DFT results

Calculations on tetradymite-type Sb2SeTe2 [R-3m] with the study of doping limits (r2SCAN+rVV10, against HSE06's band edges) yield an n-type doping limit below the CBM of 0.03 eV and an E_pin(p-type) − E_VBM of -0.56 eV.
Calculations on hydrogen at an interstitial site (H_i) in Cd4SSe3 [Pmn2_1] with r2SCAN, against HSE06's band edges yield a formation energy of interstitial H⁺ with the Fermi level at the valence band maximum of 0.36 eV.
With r2SCAN+rVV10, we obtain for pyrite IrO2 a largest atom-resolved magnetic moment of 0.25 μ_B, a Js of 0.23 T, an unsigned degree of spin polarisation at EF of 16 % and an energy change from FM to the most stable non-FM ordering of 12 meV per magnetic atom.
Calculations on aluminum at an interstitial site (Al_i) in BBiHf2 [P6_3/mmc] with r²SCAN yield an effective volume of one added aluminum atom of 19.7 Å3 and a change in the cell's net magnetic moment due to a single aluminum interstitial of 0.00 μ_B.
With DD-r2SCANH with spin-orbit coupling, we obtain for Bi2O2Se [I4/mmm] a calculated VBM–CBM gap of 1.00 eV.
Calculations on AuFePd6(113) surface [P4/mmm] with r²SCAN yield a γ_surf of 1.58 J m⁻².
With RPA, on RPBE's structures, we obtain for SiW(110) surface [P4/nmm] (sites: 1) a hydrogen adsorption energy in the random phase approximation of -0.36 eV, a RPA adsorption energy of OH of -0.84 eV and a ΔE_H* − ΔE_OH* at the RPA level of 0.48 eV.
Calculations on Cu3In(100) surface [Pmmn] with r²SCAN yield a workfunction of 4.64 eV.
With r²SCAN, we obtain for O5TaU [P222_1] a ΔHf of -3.31 eV atom⁻¹.
Calculations on CuTa2 [I4/mcm] with r²SCAN yield a degree of elongation of the equilibrium particle shape of 1.01, an equilibrium morphology flatness of 1, an area-weighted mean surface energy from the Wulff construction of 2.64 J m⁻², an energy of formation for a particle 5 nanometres in size of 0.350 eV atom⁻¹ and a sphericity of the Wulff shape of 0.97.
Calculations on Ti(CO3)2 [P21/c] with r2SCAN+rVV10 yield a bulk modulus K of 44 GPa.
Calculations on A-site-ordered perovskite Cu3LaO12Ru4 with r²SCAN yield a bulk modulus K of 234 GPa.
With r²SCAN, we obtain for C4Nb2Ti3(101) surface [C2/m] a γ_surf of 2.18 J m⁻².
With r²SCAN, we obtain for the (001) surface of LaFe2Si2 [I4/mmm] a workfunction of 1.93 eV.
With r2SCAN+rVV10, we obtain for the neutral ruthenium vacancy (VRu) in MgRuSb [F-43m] (ruthenium-rich environment) an E_f of -0.91 eV.
With r²SCAN, we obtain for Ni8Ta5 [R-3m] an atomic volume of 13.3 Å^3/atom.
With r²SCAN, we obtain for Fe7Ni [Im-3m] a magnetic moment per atom of 2.46 Bohr magnetons per atom.
With r²SCAN, we obtain for GaRhTa(210) surface [Pnma] a workfunction of 4.39 eV.
With r²SCAN, we obtain for gamma-CuTi [P4/nmm] a magnetic moment per atom of 0.00 Bohr magnetons per atom.
Calculations on SiTi [Cmcm] with r²SCAN yield a density ρ of 4.27 g/cm3, an energy relative to competing phases of -41 meV/atom, a cohesive energy of 5.46 eV atom⁻¹ and a DOS(EF) of 0.31 per eV per atom. When SiTi (Pnma) is measured, the density is 4.21 g/cm³ (X-ray).
With r²SCAN, we obtain for Ag4CdS7Si2 [Cc] a density ρ of 4.49 g/cm3, an energy relative to competing phases of 5 meV/atom and a cohesive energy of 3.57 eV atom⁻¹.
With r²SCAN, we obtain for SrTe2 [I4/mcm] a density ρ of 5.39 g/cm3, an energy relative to competing phases of 22 meV/atom and a cohesive energy of 3.45 eV atom⁻¹.
Calculations on Al4CuInS8 [R3m] with r²SCAN yield an atomic volume of 18.5 Å^3/atom.
Calculations on HfZr3 [P6_3/mmc] with r²SCAN yield a shear modulus μ of 46 GPa and a modulus of elasticity in tension of 120 GPa.